TiCu₅Au₄ in C2/m, no. 12 by r2SCAN meta-GGA (remark: doubtful) → ΔH_mix relative to TiAu₉ (C2/m) and TiCu₉ (C2/m) -53.58 meV atom⁻¹